| Crystal | Symmetry | Case | Method | Remark | Result |
|---|---|---|---|---|---|
| Pt6Al2B | Fm-3m | on the lattice of Rh6Al2B | HSEsol+SOC | - | density of states within about 0.2 eV of the Fermi level 0.287 states/eV per atom |
| Ba2AuO2Br | R-3m | - | HSE06 | doubtful: it includes the strain energy of another functional's geometry | formation energy -2.13 eV/atom |